First-principles data

1. Ca4Ni2CuC5 (C2/m), (111) surface, no spin: r²SCAN work function Φ 2.39 eV
2. monoclinic Sc3SiS2 (C2/m), (10-1) surface: r²SCAN work function Φ 3.44 eV
3. orthorhombic UWC2 (Pnma), (102) surface: r²SCAN work function Φ 3.11 eV
4. Zr4PtGa (P4/mcc), (001) surface: r²SCAN work function Φ 4.15 eV